Computed values

* α-LiBO₂: r²SCAN density 2.24 g/cm³, energy above competing phases 16 meV/atom, cohesive energy 5.91 eV/atom; vs observed: density 2.223 g/cm³ (298 K)
* Cs₂HI₃Cl₂ in C2/m: r²SCAN density 3.65 g/cm³, energy above competing phases 46 meV/atom, cohesive energy 2.42 eV/atom
* Pd₃H₄ in R-3m: r²SCAN+rVV10 density 8.97 g/cm³, energy above competing phases 46 meV/atom, cohesive energy 3.29 eV/atom, states at Fermi level 0.18 per eV per atom
* CrNbN in P4/nmm: r²SCAN+rVV10 density 7.84 g/cm³, energy above competing phases 63 meV/atom, cohesive energy 5.98 eV/atom, states at Fermi level 0.39 per eV per atom
* CaIn2Bi in P4/mmm: r²SCAN+rVV10 density 7.24 g/cm³, energy above competing phases 38 meV/atom, cohesive energy 2.97 eV/atom, states at Fermi level 0.38 per eV per atom
* Sr₂Mg₂Sb₃As in P4mm: r²SCAN density 4.80 g/cm³, cohesive energy 3.10 eV/atom, states at Fermi level 0.163 per eV per atom
* WGeSi in I4mm: r²SCAN+rVV10 density 11.14 g/cm³, energy above competing phases 73 meV/atom, cohesive energy 5.85 eV/atom, states at Fermi level 0.08 per eV per atom
* PdF₄ in Fdd2: r²SCAN density 4.84 g/cm³, energy above competing phases -104 meV/atom, cohesive energy 2.89 eV/atom
* NaLi₂VO₄ in Pmn2₁: r²SCAN+rVV10 density 2.77 g/cm³, energy above competing phases -4 meV/atom, cohesive energy 5.10 eV/atom
* ThSbSe in P4/nmm: r²SCAN+rVV10 density 9.02 g/cm³, energy above competing phases 26 meV/atom, cohesive energy 5.42 eV/atom, states at Fermi level 0.43 per eV per atom
* BaHfV₂O₈ in P-3m1: r²SCAN density 4.55 g/cm³, energy above competing phases -12 meV/atom, cohesive energy 6.47 eV/atom
* PbAs₂O₆ in P-31m: r²SCAN density 6.57 g/cm³, energy above competing phases -67 meV/atom, cohesive energy 4.24 eV/atom; vs observed: density 6.42 g/cm³ (288 K)
* NaMgIn₂ in P4/nmm: r²SCAN density 4.64 g/cm³, cohesive energy 2.05 eV/atom, states at Fermi level 0.277 per eV per atom
* Sc₃Mg in P6₃/mmc: GGA-PBEsol density 2.84 g/cm³, states at Fermi level 1.70 per eV per atom
* LaBi3O4S2 in C2/m: r²SCAN density 8.11 g/cm³, cohesive energy 4.45 eV/atom
* Li₂BC in R3m: r²SCAN+rVV10 density 1.53 g/cm³, energy above competing phases 19 meV/atom, cohesive energy 4.63 eV/atom, states at Fermi level 0.14 per eV per atom
* Ba₂InO₃Br in P4/nmm: r²SCAN+rVV10 density 6.18 g/cm³, energy above competing phases -29 meV/atom, cohesive energy 5.00 eV/atom
* tetragonal BiOCl in P4/nmm: optB86b-vdW density 7.68 g/cm³, energy above competing phases -144 meV/atom; vs observed: density 7.72 g/cm³ (tetragonal, 298 K)
* LiSc(CN2)2 in C2/m: rev-vdW-DF2 density 2.43 g/cm³, energy above competing phases -21 meV/atom
* LiCaSi in P-6m2: r²SCAN+rVV10 density 1.99 g/cm³, cohesive energy 3.27 eV/atom, states at Fermi level 0.103 per eV per atom
* BaMn₂Sb₂ in P-3m1: r²SCAN+rVV10 density 5.47 g/cm³, cohesive energy 3.63 eV/atom
* Ba₂HgTe in Fm-3m: GGA-PBEsol density 7.20 g/cm³, states at Fermi level 1.06 per eV per atom
* CaBeGe in P4/nmm: r²SCAN density 3.62 g/cm³, energy above competing phases 61 meV/atom, cohesive energy 3.70 eV/atom, states at Fermi level 0.10 per eV per atom
* BaMo₂N₄ in P6₃22: GGA-PBEsol density 5.24 g/cm³, states at Fermi level 0.27 per eV per atom
* Ag₃PS₄ in I-42m: r²SCAN density 4.62 g/cm³, energy above competing phases 14 meV/atom, cohesive energy 3.23 eV/atom
* K2Si2O5 in Aea2: r²SCAN density 2.47 g/cm³, energy above competing phases 32 meV/atom, cohesive energy 5.51 eV/atom; vs observed: K2Si2O5 (orthorhombic): density 2.46 g/cm³
* Hf₂MoGe₂ in P4/mbm, treated as non-magnetic: r²SCAN density 11.44 g/cm³, cohesive energy 5.89 eV/atom, states at Fermi level 0.269 per eV per atom
* SrCuSi in P-6m2: r²SCAN density 4.39 g/cm³, cohesive energy 3.83 eV/atom, states at Fermi level 0.50 per eV per atom
* BaNdO(BO3) in R32: r²SCAN density 5.53 g/cm³, energy above competing phases 0 meV/atom
* RbNaPdO₂ in P2₁/m: r²SCAN density 5.35 g/cm³, energy above competing phases 45 meV/atom, cohesive energy 3.45 eV/atom
* PbMgTa₂O₆ in R3: GGA-PBEsol density 9.32 g/cm³, states at Fermi level 0.23 per eV per atom
* CsH in Pm-3m: r²SCAN+rVV10 density 4.17 g/cm³, energy above competing phases -80 meV/atom, cohesive energy 1.86 eV/atom; vs observed: CsH (Fm-3m): cohesive energy 82 kcal/mol, or 1.78 eV per atom; CsH (rock salt, Fm-3m): density 3.42 g/cm³ (direct determination)